ZnCdTh2As2N2 (space group P4/nmm, No. 129) was studied in r2SCAN+rVV10, where its total magnetic moment per atom equals 0.0 μB per atom. The (31-2) surface plane of MoIn23Se30S6 (space group Cm, No. 8) was studied in r2SCAN+rVV10, where its surface energy γ equals 0.4 J/m². Within r2SCAN, the (110) surface plane of Ni2CoTa (space group Cmcm, No. 63) is found to have a WF of 4.8 eV. Within r2SCAN, Cu2K4Te2S (space group C2/c, No. 15) is found to have a V/N of 35 Å^3/atom. Cu2Si2O5 (space group I212121) was studied in r2SCAN+U+rVV10, where its total magnetic moment per atom equals 0.0 μB per atom. Within r2SCAN, Ba3MgSi2O8 (space group P-3m1) is found to have a theoretical density of 5.18 g cm⁻³, a formation energy ΔE_cp relative to the most competing phases of 6 meV per atom and an E_coh per atom of 6.05 eV/atom. The (20-21) surface of NaBe6Sc4Si12O36 (space group P6/m) was studied in r2SCAN, where its WF equals 4.1 eV. Within r2SCAN+D4, TiP2O7NH3 (space group P3, No. 143) is found to have a theoretical density of 2.61 g cm⁻³ and a formation energy ΔE_cp relative to the most competing phases of -6 meV per atom. Within DD-r2SCANH with spin-orbit coupling, GaKAs2O7 (space group P-1, No. 2) is found to have a theoretical E_gap of 7.1 eV. TaTi2ScZn2O10 (space group Pmmn, No. 59) was studied in r2SCAN, where its V/N equals 12 Å^3/atom. VCoAs (space group Pnma) was studied in r2SCAN, where its theoretical density equals 7.95 g cm⁻³, its formation energy ΔE_cp relative to the most competing phases equals -1 meV per atom and its E_coh per atom equals 4.53 eV/atom. Within r2SCAN, ZrCaSb2 (space group R-3m, No. 166) is found to have a shear modulus G of 34 GPa and a Young's modulus E of 85 GPa.